Computed values

DFT-r2SCAN run on Si2CN4 (Aea2), +0.75% shear strain between [001] and [100] finished: mean nearest-neighbor separation = 1.490 Å, shortest N–X distance (X in the first shell) = 1.202 Å, longest N–neighbour distance in the first coordination sphere = 1.730 Å
DFT-r2SCAN run on Ag2ZnSiS2Se2 (Fmm2) finished: E_form = -0.51 eV atom⁻¹
DFT-PBEsol run on SrGa6 (P4/mmm) (remark: without LO-TO splitting) finished: top zone-centre optical mode = 261 1/cm
DFT-HSE06 run on Hf2TaN2 (R-3m) finished: electronic density of states near the Fermi level (within about 0.2 eV) = 0.297 states/eV per atom
SCAN+rVV10 run on ScCuOS (P4/nmm) finished: volume = 13.4 Å^3/atom
PET-OMat-S (machine-learned potential) run on CaAuSb (P63mc) finished: bulk modulus B = 45 GPa
GFN1-xTB (tight binding) run on Al4BAs5 (R3m) finished: volume = 20.0 Å^3/atom
DFT-r2SCAN run on Au2MnZrSe4 (Fmm2) (remark: doubtful) finished: m_h* (harmonic average over directions) = 0.875 mₑ